Computed values

CsAg2Cl2I (P21/m) was studied in DFT (PBEsol), where its average distance from I to its 4 nearest neighbors equals 2.868 angstrom.